NbZr3C4 (R-3m, No. 166) by r²SCAN => depth of absorption at 30.4 nm by TDDFT 7.1 nm, depth of absorption at 58.4 nm by TDDFT 9.9 nm, reflectance at 30.4 nm by TDDFT 5.02 %, reflectance at 58.4 nm by TDDFT 23.5 %